DFT results

Task: estimate the HSE06 result for CsH₂PO₄ (space group Fdd2, #43).
Answer: formation energy -1.96 eV atom⁻¹
In experiments on CsH2PO4 (P21/m), the formation enthalpy is -374 kcal/mol (298 K).

Task: estimate the r²SCAN result for Co_Fe (next to 8 Fe) in Fe₆Si (space group R3̄m, #166) (substituted fraction x = 1/24).
Answer: a-axis lattice constant 4.020 Å, length of lattice vector c 17.17 Å, average of the 8 shortest interatomic distances from the doping site 2.446 Å and relative change in volume per atom -0.216 %

Q: What does vdW-DF3-opt1 give for As substituting for Pt in Pt2Al3 (space group P-3m1) (1 in 18)?
A: The substitution energy is 3.25 eV.

Q: What does MS-B86bl give for NbSeTe (space group R3m, #160) (remark: doubtful: it includes the strain energy of another functional's geometry)?
A: The formation energy is -0.62 eV atom⁻¹.

Task: estimate the PBEsol result for V_B⁰ in Zr₂BTe (space group P6₃/mmc, #194) (32-atom simulation cell, with respect to the elemental phases).
Answer: defect formation enthalpy ΔH_f 1.81 eV

Q: What does BEEF-vdW give for the (10-10) surface of TaNiSi (space group P-62m) (10.6 Å film) (remark: doubtful: it includes the strain energy of another functional's geometry)?
A: The surface energy per unit area is 2.83 J m-2.

Task: estimate the HSE06 result for a (001)-oriented slab of TaRh (thickness ≈ 11 Å, indexed as {0001} in the underlying hexagonal cell, Co substituted for the outermost Rh).
Answer: density of states within about 0.2 eV of the Fermi energy 0.657 states/eV per atom

Q: What does r²SCAN give for MoPt₈ (space group I4/mmm, #139)?
A: The density of states within about 0.2 eV of the Fermi energy is 0.952 states/eV per atom.

Q: What does r²SCAN give for Re_Bi (site 1 of 2) in rhombohedral BaBiO₃ (space group R3̄, #148) (substituted fraction x = 1/6)?
A: The substitution energy is -3.94 eV.

Q: What does r²SCAN give for CeIrGa3 (space group Fmm2)?
A: The a-axis lattice constant is 5.972 Å, the b-axis lattice constant is 5.983 Å, the length of lattice vector c is 10.62 Å, the theoretical density is 9.477 g/cm3, the mean nearest-neighbor separation is 2.581 Å and the average nearest-neighbor distance around Ce (CN = 16) is 3.312 Å.

Task: estimate the HSE06 result for a neutral Ag-on-Mo antisite (site 3 of 3) in Mo5Ag (space group C2/m) (36-atom cell).
Answer: density of states within about 0.4 eV of the Fermi energy 0.468 states/eV per atom

Task: estimate the r²SCAN result for Re substituting for Ga in hexagonal InGaO3 (space group P63/mmc) (1 in 6) (remark: doubtful).
Answer: calculated maximum bandgap in the neighbourhood of the Fermi energy 1.044 eV
In the lab, undoped InGaO3 (β-Ga2O3 type, C2/m) shows a band gap of 3.3 eV (approximate).

Task: estimate the r²SCAN+rVV10 result for Cu_Sb (5-fold site) in stibnite Sb₂S₃ (space group Pnma, #62) (substituted fraction x = 1/16).
Answer: cell spin magnetic moment 1.985 μB and maximum site-projected spin moment 0.530 μB

Task: estimate the HSE06 result for RhMn₃Se₈ (space group P3̄m1, #164).
Answer: net spin moment 0.69 μ_B/atom

Q: What does r²SCAN give for IrNiO₄ (space group I4₁md, #109) (remark: doubtful)?
A: The lowest zone-center optical phonon frequency (negative if imaginary) is 144.7 cm-1.

Task: estimate the MS1 result for WMo₂Ge₃Si₃ (space group Cm, #8).
Answer: density of states within about 0.4 eV of the Fermi energy 0.151 states/eV per atom